| crystal | space group | system | functional | remark | result |
|---|---|---|---|---|---|
| CoC4N2H4Cl2 | - | sheet | DFT-PBEsol | doubtful | CBM depth below vacuum 4.05 eV |
| Nb2C | P-3m1 | Mg substituting for Nb, 1 in 18 | DFT-r2SCAN | - | unit-cell parameter a 3.135 Å; c-axis length 4.979 Å; avg. dopant–NN distance (3 neighbors) 2.297 Å; volume change per atom 0.129 % |